First-principles data

| Compound | Symmetry | System | Functional | Binding energy E_b of one inserted C atom [eV] | ΔV_rel(C_i) [Å^3] | Change in total magnetization of the cell upon insertion of one C atom [μB] |
|---|---|---|---|---|---|---|
| Ni3B | Pnma | interstitial C | r2SCAN | -1.13 | 7.2 | 0.00 |